Simulation summary

YRu2IrB (P4/mmm) by r²SCAN -> imaginary dielectric function ε_2 (interband only) at 0.5 eV 24, imaginary dielectric function ε_2 (interband only) at 0.75 eV 32, imaginary dielectric function ε_2 (interband only) at 1 eV 23, imaginary dielectric function ε_2 (interband only) at 1.25 eV 18, imaginary dielectric function ε_2 (interband only) at 1.5 eV 16, imaginary dielectric function ε_2 (interband only) at 2 eV 12
Sr6N3Br2Cl (P-3m1) by r²SCAN -> m* of holes parallel to the (001) plane 11 m0
CaNi2Si (Pmmn) by r²SCAN -> reflectivity (450 nm) 47 %, reflectivity (550 nm) 56 %, reflectivity (633 nm) 58 %, reflectivity (650 nm) 59 %
Ag14AuTe (Amm2) by r²SCAN -> avg. Bader vol. (Ag) 17.5 Å^3, avg. Bader vol. (Au) 20.5 Å^3, avg. Bader vol. (Te) 22.5 Å^3
K4CePa3N8 (R-3m) by r²SCAN -> volume per atom 17.9 Å^3/atom
TiFeAs (P4/nmm) by r²SCAN -> formation energy from the elements -0.68 eV atom⁻¹
CoRhIr2 (I4/mmm) by r²SCAN -> D(E_F) with spin-orbit interaction 0.71 per eV per atom, atomization energy per atom with SOC 5.67 eV atom⁻¹
Na2Mg3SnAs4 (Cm) by HSE -> theoretical E_g^dir 0.32 eV, theoretical E_g (with SOC) 0.23 eV, theoretical direct gap E_g,dir with spin-orbit coupling included 0.23 eV